- rhombohedral BeB2O4 (#148), temperature: 300: Boltzmann equation in the hybrid HSE06 directionally averaged HSE06 κ_L at room temperature 100.1 W/(m·K), min. principal κ_L (300 K, BTE, HSE06) 83.62 W/(m·K), ratio of κ_L along the most conductive direction to that along the least conductive at room temperature (Boltzmann transport, HSE06) 1.59, mean relative phonon linewidth at room temperature (BTE, HSE06) 0.21 %, proportion of lattice thermal conductivity due to interband phonon tunnelling at room temperature (Boltzmann transport, HSE06) 1.15 %
- monoclinic Hg2Sb2O7 (#15), temperature: 300: Boltzmann equation in the hybrid HSE06 directionally averaged HSE06 κ_L at room temperature 2.76 W/(m·K), min. principal κ_L (300 K, BTE, HSE06) 2.45 W/(m·K), ratio of κ_L along the most conductive direction to that along the least conductive at room temperature (Boltzmann transport, HSE06) 1.36, average frequency-normalised phonon broadening at room temperature at the HSE06 level 2.4 %, proportion of lattice thermal conductivity due to interband phonon tunnelling at room temperature (Boltzmann transport, HSE06) 18.13 %
- trigonal LaZnSnH (#156), temperature: 300: Boltzmann equation in the hybrid HSE06 directionally averaged HSE06 κ_L at room temperature 5.9 W/(m·K), min. principal κ_L (300 K, BTE, HSE06) 4.31 W/(m·K), ratio of κ_L along the most conductive direction to that along the least conductive at room temperature (Boltzmann transport, HSE06) 1.56, mean relative phonon linewidth at room temperature (BTE, HSE06) 1.17 %, proportion of lattice thermal conductivity due to interband phonon tunnelling at room temperature (Boltzmann transport, HSE06) 1.18 %
- monoclinic CsCuPTe2Se (#14), temperature: 300: Boltzmann equation in the hybrid HSE06 directionally averaged HSE06 κ_L at room temperature 0.27 W/(m·K), min. principal κ_L (300 K, BTE, HSE06) 0.16 W/(m·K), ratio of κ_L along the most conductive direction to that along the least conductive at room temperature (Boltzmann transport, HSE06) 2.44, mean relative phonon linewidth at room temperature (BTE, HSE06) 5.20 %, proportion of lattice thermal conductivity due to interband phonon tunnelling at room temperature (Boltzmann transport, HSE06) 35.00 %
- Cu2BeSiS4 (I-4), temperature: 300: Boltzmann equation in the hybrid HSE06 directionally averaged HSE06 κ_L at room temperature 6.8 W/(m·K), min. principal κ_L (300 K, BTE, HSE06) 6.66 W/(m·K), ratio of κ_L along the most conductive direction to that along the least conductive at room temperature (Boltzmann transport, HSE06) 1.06, mean relative phonon linewidth at room temperature (BTE, HSE06) 2.40 %, proportion of lattice thermal conductivity due to interband phonon tunnelling at room temperature (Boltzmann transport, HSE06) 2.15 %
- monoclinic NiCo2(AsO4)2 (#12), temperature: 300: Boltzmann equation in the hybrid HSE06 (remark: without scattering by spins) directionally averaged HSE06 κ_L at room temperature 9.1 W/(m·K), min. principal κ_L (300 K, BTE, HSE06) 8.23 W/(m·K), ratio of κ_L along the most conductive direction to that along the least conductive at room temperature (Boltzmann transport, HSE06) 1.23
- ZnMn2WN4 (P-42m), temperature: 300: Boltzmann equation in the hybrid HSE06 (remark: without scattering by spins) directionally averaged HSE06 κ_L at room temperature 33.0 W/(m·K), min. principal κ_L (300 K, BTE, HSE06) 32.40 W/(m·K), ratio of κ_L along the most conductive direction to that along the least conductive at room temperature (Boltzmann transport, HSE06) 1.03
- trigonal Y2CF2 (#164), temperature: 300: Boltzmann equation in the hybrid HSE06 directionally averaged HSE06 κ_L at room temperature 6.7 W/(m·K), min. principal κ_L (300 K, BTE, HSE06) 4.08 W/(m·K), ratio of κ_L along the most conductive direction to that along the least conductive at room temperature (Boltzmann transport, HSE06) 1.96, mean relative phonon linewidth at room temperature (BTE, HSE06) 2.33 %, proportion of lattice thermal conductivity due to interband phonon tunnelling at room temperature (Boltzmann transport, HSE06) 3.92 %
- cubic ZnCo2O4 (#227), temperature: 300: Boltzmann equation in the hybrid HSE06 directionally averaged HSE06 κ_L at room temperature 65.4 W/(m·K), min. principal κ_L (300 K, BTE, HSE06) 65.35 W/(m·K), ratio of κ_L along the most conductive direction to that along the least conductive at room temperature (Boltzmann transport, HSE06) 1.00, mean relative phonon linewidth at room temperature (BTE, HSE06) 0.31 %, proportion of lattice thermal conductivity due to interband phonon tunnelling at room temperature (Boltzmann transport, HSE06) 1.05 %
- LaZnSiH (P3m1), temperature: 300: Boltzmann equation in the hybrid HSE06 directionally averaged HSE06 κ_L at room temperature 7.8 W/(m·K), min. principal κ_L (300 K, BTE, HSE06) 6.47 W/(m·K), ratio of κ_L along the most conductive direction to that along the least conductive at room temperature (Boltzmann transport, HSE06) 1.30, mean relative phonon linewidth at room temperature (BTE, HSE06) 2.05 %, proportion of lattice thermal conductivity due to interband phonon tunnelling at room temperature (Boltzmann transport, HSE06) 0.54 %
- Ag3TaTe4 (P-43m), temperature: 300: Boltzmann equation in the hybrid HSE06 directionally averaged HSE06 κ_L at room temperature 2.12 W/(m·K), min. principal κ_L (300 K, BTE, HSE06) 2.12 W/(m·K), ratio of κ_L along the most conductive direction to that along the least conductive at room temperature (Boltzmann transport, HSE06) 1.00, mean relative phonon linewidth at room temperature (BTE, HSE06) 2.68 %, proportion of lattice thermal conductivity due to interband phonon tunnelling at room temperature (Boltzmann transport, HSE06) 2.37 %
- cubic BeCr2S4 (#227), temperature: 300: Boltzmann equation in the hybrid HSE06 (remark: without scattering by spins) directionally averaged HSE06 κ_L at room temperature 38.2 W/(m·K), min. principal κ_L (300 K, BTE, HSE06) 38.18 W/(m·K), ratio of κ_L along the most conductive direction to that along the least conductive at room temperature (Boltzmann transport, HSE06) 1.00
- tetragonal ordered Mg0.5Zn0.5S (#115), temperature: 300: Boltzmann equation in the hybrid HSE06 directionally averaged HSE06 κ_L at room temperature 17.5 W/(m·K), min. principal κ_L (300 K, BTE, HSE06) 14.97 W/(m·K), ratio of κ_L along the most conductive direction to that along the least conductive at room temperature (Boltzmann transport, HSE06) 1.25, mean relative phonon linewidth at room temperature (BTE, HSE06) 0.94 %, proportion of lattice thermal conductivity due to interband phonon tunnelling at room temperature (Boltzmann transport, HSE06) 0.52 %
- double perovskite Ba2ScSbO6, temperature: 300: Boltzmann equation in the hybrid HSE06 directionally averaged HSE06 κ_L at room temperature 8.3 W/(m·K), min. principal κ_L (300 K, BTE, HSE06) 8.31 W/(m·K), ratio of κ_L along the most conductive direction to that along the least conductive at room temperature (Boltzmann transport, HSE06) 1.00, mean relative phonon linewidth at room temperature (BTE, HSE06) 1.60 %, proportion of lattice thermal conductivity due to interband phonon tunnelling at room temperature (Boltzmann transport, HSE06) 3.48 %
- hexagonal LuHfTaO3 (#174), temperature: 300: Boltzmann equation in the hybrid HSE06 directionally averaged HSE06 κ_L at room temperature 18.6 W/(m·K), min. principal κ_L (300 K, BTE, HSE06) 16.13 W/(m·K), ratio of κ_L along the most conductive direction to that along the least conductive at room temperature (Boltzmann transport, HSE06) 1.46, mean relative phonon linewidth at room temperature (BTE, HSE06) 1.03 %, proportion of lattice thermal conductivity due to interband phonon tunnelling at room temperature (Boltzmann transport, HSE06) 0.82 %
- CsNi3ScHf2Te6 (P31m), temperature: 300: Boltzmann equation in the hybrid HSE06 directionally averaged HSE06 κ_L at room temperature 1.35 W/(m·K), min. principal κ_L (300 K, BTE, HSE06) 0.17 W/(m·K), ratio of κ_L along the most conductive direction to that along the least conductive at room temperature (Boltzmann transport, HSE06) 11.47, mean relative phonon linewidth at room temperature (BTE, HSE06) 1.93 %, proportion of lattice thermal conductivity due to interband phonon tunnelling at room temperature (Boltzmann transport, HSE06) 6.27 %
- cubic K6MgCl8 (#225), temperature: 300: Boltzmann equation in the hybrid HSE06 directionally averaged HSE06 κ_L at room temperature 0.96 W/(m·K), min. principal κ_L (300 K, BTE, HSE06) 0.96 W/(m·K), ratio of κ_L along the most conductive direction to that along the least conductive at room temperature (Boltzmann transport, HSE06) 1.00, mean relative phonon linewidth at room temperature (BTE, HSE06) 6.12 %, proportion of lattice thermal conductivity due to interband phonon tunnelling at room temperature (Boltzmann transport, HSE06) 30.00 %
- trigonal ZnGa2ZrN4 (#156), temperature: 300: Boltzmann equation in the hybrid HSE06 directionally averaged HSE06 κ_L at room temperature 21.2 W/(m·K), min. principal κ_L (300 K, BTE, HSE06) 14.27 W/(m·K), ratio of κ_L along the most conductive direction to that along the least conductive at room temperature (Boltzmann transport, HSE06) 1.73, mean relative phonon linewidth at room temperature (BTE, HSE06) 1.37 %, proportion of lattice thermal conductivity due to interband phonon tunnelling at room temperature (Boltzmann transport, HSE06) 0.82 %
- cubic Mg6NiO8 (#225), temperature: 300: Boltzmann equation in the hybrid HSE06 directionally averaged HSE06 κ_L at room temperature 18.5 W/(m·K), min. principal κ_L (300 K, BTE, HSE06) 18.55 W/(m·K), ratio of κ_L along the most conductive direction to that along the least conductive at room temperature (Boltzmann transport, HSE06) 1.00, mean relative phonon linewidth at room temperature (BTE, HSE06) 0.82 %, proportion of lattice thermal conductivity due to interband phonon tunnelling at room temperature (Boltzmann transport, HSE06) 4.07 %
- triclinic Tb4Hf3O12 (#2), temperature: 300: Boltzmann equation in the hybrid HSE06 directionally averaged HSE06 κ_L at room temperature 2.79 W/(m·K), min. principal κ_L (300 K, BTE, HSE06) 2.34 W/(m·K), ratio of κ_L along the most conductive direction to that along the least conductive at room temperature (Boltzmann transport, HSE06) 1.40, average frequency-normalised phonon broadening at room temperature at the HSE06 level 2.9 %, proportion of lattice thermal conductivity due to interband phonon tunnelling at room temperature (Boltzmann transport, HSE06) 23.00 %
- CuMg5O6 (Pmma), temperature: 300: Boltzmann equation in the hybrid HSE06 (remark: without scattering by spins) directionally averaged HSE06 κ_L at room temperature 21.7 W/(m·K), min. principal κ_L (300 K, BTE, HSE06) 17.58 W/(m·K), ratio of κ_L along the most conductive direction to that along the least conductive at room temperature (Boltzmann transport, HSE06) 1.37
- LiScF4 (I41/a), temperature: 300: Boltzmann equation in the hybrid HSE06 directionally averaged HSE06 κ_L at room temperature 4.4 W/(m·K), min. principal κ_L (300 K, BTE, HSE06) 4.38 W/(m·K), ratio of κ_L along the most conductive direction to that along the least conductive at room temperature (Boltzmann transport, HSE06) 1.02, mean relative phonon linewidth at room temperature (BTE, HSE06) 3.76 %, proportion of lattice thermal conductivity due to interband phonon tunnelling at room temperature (Boltzmann transport, HSE06) 20.25 %
- NaScS2 (R-3m), temperature: 300: Boltzmann equation in the hybrid HSE06 directionally averaged HSE06 κ_L at room temperature 6 W/(m·K), min. principal κ_L (300 K, BTE, HSE06) 2.85 W/(m·K), ratio of κ_L along the most conductive direction to that along the least conductive at room temperature (Boltzmann transport, HSE06) 2.66, mean relative phonon linewidth at room temperature (BTE, HSE06) 1.52 %, proportion of lattice thermal conductivity due to interband phonon tunnelling at room temperature (Boltzmann transport, HSE06) 2.51 %
- orthorhombic BeI2 (#43), temperature: 300: Boltzmann equation in the hybrid HSE06 directionally averaged HSE06 κ_L at room temperature 0.44 W/(m·K), min. principal κ_L (300 K, BTE, HSE06) 0.29 W/(m·K), ratio of κ_L along the most conductive direction to that along the least conductive at room temperature (Boltzmann transport, HSE06) 1.96, mean relative phonon linewidth at room temperature (BTE, HSE06) 2.80 %, proportion of lattice thermal conductivity due to interband phonon tunnelling at room temperature (Boltzmann transport, HSE06) 23.00 %
- Rb2Si4O9 (P-1), temperature: 300: Boltzmann equation in the hybrid HSE06 directionally averaged HSE06 κ_L at room temperature 1.29 W/(m·K), min. principal κ_L (300 K, BTE, HSE06) 0.50 W/(m·K), ratio of κ_L along the most conductive direction to that along the least conductive at room temperature (Boltzmann transport, HSE06) 4.20, mean relative phonon linewidth at room temperature (BTE, HSE06) 6.71 %, proportion of lattice thermal conductivity due to interband phonon tunnelling at room temperature (Boltzmann transport, HSE06) 34.80 %
- monoclinic AgBiS2 (#15), temperature: 300: Boltzmann equation in the hybrid HSE06 directionally averaged HSE06 κ_L at room temperature 0.66 W/(m·K), min. principal κ_L (300 K, BTE, HSE06) 0.54 W/(m·K), ratio of κ_L along the most conductive direction to that along the least conductive at room temperature (Boltzmann transport, HSE06) 1.61, mean relative phonon linewidth at room temperature (BTE, HSE06) 5.50 %, proportion of lattice thermal conductivity due to interband phonon tunnelling at room temperature (Boltzmann transport, HSE06) 28.00 % [experiment: AgBiS2 (phase not stated): thermal conductivity = 0.68 W/(m K) (298 K, lattice part, n-type)]
- osarsite (OsAsS) (#14), temperature: 300: Boltzmann equation in the hybrid HSE06 directionally averaged HSE06 κ_L at room temperature 47.1 W/(m·K), min. principal κ_L (300 K, BTE, HSE06) 41.78 W/(m·K), ratio of κ_L along the most conductive direction to that along the least conductive at room temperature (Boltzmann transport, HSE06) 1.30, mean relative phonon linewidth at room temperature (BTE, HSE06) 0.26 %, proportion of lattice thermal conductivity due to interband phonon tunnelling at room temperature (Boltzmann transport, HSE06) 0.30 %
- triclinic Mg8Ni3Mn2O13 (#1), temperature: 300: Boltzmann equation in the hybrid HSE06 (remark: without scattering by spins) directionally averaged HSE06 κ_L at room temperature 12.3 W/(m·K), min. principal κ_L (300 K, BTE, HSE06) 11.58 W/(m·K), ratio of κ_L along the most conductive direction to that along the least conductive at room temperature (Boltzmann transport, HSE06) 1.16
- rhombohedral MgVO2 (#166), temperature: 300: Boltzmann equation in the hybrid HSE06 (remark: without scattering by spins) directionally averaged HSE06 κ_L at room temperature 35.0 W/(m·K), min. principal κ_L (300 K, BTE, HSE06) 28.67 W/(m·K), ratio of κ_L along the most conductive direction to that along the least conductive at room temperature (Boltzmann transport, HSE06) 1.33
- phenacite (Be2SiO4), temperature: 300: Boltzmann equation in the hybrid HSE06 directionally averaged HSE06 κ_L at room temperature 61.2 W/(m·K), min. principal κ_L (300 K, BTE, HSE06) 51.14 W/(m·K), ratio of κ_L along the most conductive direction to that along the least conductive at room temperature (Boltzmann transport, HSE06) 1.59, mean relative phonon linewidth at room temperature (BTE, HSE06) 0.31 %, proportion of lattice thermal conductivity due to interband phonon tunnelling at room temperature (Boltzmann transport, HSE06) 1.34 %
- RuAl3 (P42/mnm), temperature: 300: Boltzmann equation in the hybrid HSE06 directionally averaged HSE06 κ_L at room temperature 8.9 W/(m·K), min. principal κ_L (300 K, BTE, HSE06) 7.51 W/(m·K), ratio of κ_L along the most conductive direction to that along the least conductive at room temperature (Boltzmann transport, HSE06) 1.29, mean relative phonon linewidth at room temperature (BTE, HSE06) 1.19 %, proportion of lattice thermal conductivity due to interband phonon tunnelling at room temperature (Boltzmann transport, HSE06) 3.10 %
- rhombohedral Ca2Sn3O8 (#166), temperature: 300: Boltzmann equation in the hybrid HSE06 directionally averaged HSE06 κ_L at room temperature 14.7 W/(m·K), min. principal κ_L (300 K, BTE, HSE06) 9.54 W/(m·K), ratio of κ_L along the most conductive direction to that along the least conductive at room temperature (Boltzmann transport, HSE06) 1.81, mean relative phonon linewidth at room temperature (BTE, HSE06) 1.08 %, proportion of lattice thermal conductivity due to interband phonon tunnelling at room temperature (Boltzmann transport, HSE06) 2.21 %